strontium palladium bismuth antimonide Sr4Pd8Bi3Sb (Fmm2), under biaxial strain of +3% in the (010) plane / r²SCAN / lattice constant a: 9.811 Å / lattice constant b: 13.95 Å / lattice constant c: 11.76 Å / density: 8.050 g/cm³ / mean distance to the nearest neighbour: 2.825 Å / shortest distance from Sb to its first shell of neighbours: 2.672 Å
intermetallic NbRu5Al4 (P4/mmm), under 5 GPa pressure / r²SCAN / lattice constant a: 3.023 Å / lattice constant c: 14.84 Å / density: 8.647 g/cm³ / mean distance to the nearest neighbour: 2.587 Å / mean distance from the Nb site to its 8 nearest neighbours: 2.640 Å
intermetallic PdIn3Bi3 (I4mm) / r²SCAN / lattice constant a: 3.302 Å / lattice constant c: 34.05 Å / density: 9.641 g/cm³ / mean distance to the nearest neighbour: 3.126 Å
scandium iron ruthenium silicide Sc3Fe2RuSi3 (Amm2), under biaxial strain of -2.4% in the (001) plane / GGA-PBEsol / lattice constant a: 3.302 Å / lattice constant b: 11.17 Å / lattice constant c: 6.842 Å / density: 5.684 g/cm³ / mean distance to the nearest neighbour: 2.449 Å / shortest distance from Sc to its first shell of neighbours: 2.601 Å
Mg3RuPd2InGe2 (Amm2) / r²SCAN / lattice constant a: 3.231 Å / lattice constant b: 12.65 Å / lattice constant c: 7.410 Å / density: 7.090 g/cm³ / mean distance to the nearest neighbour: 2.635 Å
Fe3Co2Zn3 (R3m), at 3 GPa / GGA-PBEsol / lattice constant a: 3.992 Å / lattice constant c: 19.55 Å / density: 8.891 g/cm³ / mean distance to the nearest neighbour: 2.422 Å / mean distance from the Zn site to its first shell of neighbours: 2.520 Å
cadmium zinc mercury oxide Cd3ZnHg2O6 (C2/m), C2/m configuration, 67% heteroatomic pairs / r²SCAN / lattice constant a: 5.881 Å / lattice constant b: 10.38 Å / lattice constant c: 5.706 Å / density: 8.610 g/cm³ / mean distance to the nearest neighbour: 2.053 Å
In3Ga3P5As (P3m1), uniaxially strained by +1% along [1-100] / r²SCAN / lattice constant a: 4.067 Å / lattice constant c: 19.82 Å / density: 4.613 g/cm³ / mean distance to the nearest neighbour: 2.427 Å / shortest distance from P to its first shell of neighbours: 2.353 Å / longest distance from P to its first shell of neighbours: 2.557 Å